DFT results

According to GAM, a (0 0 1)-oriented orthorhombic Pt₆AuCu₅ surface (Immm, no. 71) (11.6 Å thin film) (remark: doubtful) has a D(E) averaged from about 0.2 eV below to about 0.2 eV above EF of 0.874 states/eV per atom.